Calculated properties

When Ag on Ga's site in zinc-blende GaAs [F-43m] (in its lowest form at each charge) is calculated with hybrid DFT (HSE06) (remark: it may have changed its form), the Fermi level above EV at which the stable charge state changes between 0 and -1, for the lowest-energy defect orientation at +1% strain under uniaxial stress along [110] is 0.264 eV.